DFT results

Formula & Space group & Functional & Bulk modulus K [GPa] \\
\hline
Cs$_{2}$KInBr$_{6}$ & P2$_{1}$/c, monoclinic & r2SCAN+rVV10 & 18 \\
YbClF & P4/nmm, tetragonal & r²SCAN & 63 \\
Ti6VAl5 & P2/m & r²SCAN & 114 \\
Mg$_{2}$CrTi$_{3}$S$_{8}$ & R$\bar{3}$m, rhombohedral & r²SCAN & 82 \\
Sr4In3Al & Pmm2 & r²SCAN & 29 \\
V$_{5}$NiPd$_{4}$ & P4/mmm, tetragonal & r²SCAN & 167 \\
MoAl$_{2}$ & Cmcm, orthorhombic & r²SCAN & 157 \\
RhCu$_{2}$Au & P4/mmm, tetragonal & r²SCAN & 181 \\
SrPdAu$_{4}$ & P$\bar{6}$m2, hexagonal & r²SCAN & 110 \\
Zn3MnSe4 & P-43m & r²SCAN & 62 \\
LiNbO3-type ZnGeO$_{3}$ & - & r²SCAN & 225 \\
NaBiWO$_{4}$(SeO$_{4}$) & I$\bar{4}$, tetragonal & r²SCAN & 81 \\